Q: What does r²SCAN+rVV10 give for the band of the N-C stretch of CH2 bonded to C and N (mixed with the N-C stretch of CH3 bonded to N; skeletal bend at Hf bonded to three N and Si; 3 modes per cell) at the reacting site after the step Si-H* + Hf(NEtMe)4 → Si-Hf(NEtMe)3* + HNEtMe on Si(111), with one H on each top Si atom (1.2 nm² cell) (remark: the product may have lower forms)?
A: The intensity-weighted centroid of the harmonic frequencies is 1175 cm⁻¹.

Q: What does r²SCAN+rVV10 give for the band of the antisymmetric Hf-O stretch of O bonded to two Hf (mixed with the motion of the slab's own bonds; one mode per cell) at the reacting site after the step Hf-O-H* + HfCl4 → Hf-O-HfCl3* + HCl (earlier: HfCl4 binds at O-H and loses Cl as HCl, then H2O replaces the grafted group's Cl with OH, releasing HCl (three times)) on α-cristobalite SiO2(101) with 4.9 single silanols per nm² (1.6 nm² cell) (remark: such values missed their lab check in r2SCAN+rVV10; the product may have lower forms; less sure, as it couples to atoms that were held)?
A: The wave number (harmonic) is 694 cm⁻¹ and the harmonic vibrational frequency upon H-to-D isotopic substitution is 699 cm⁻¹.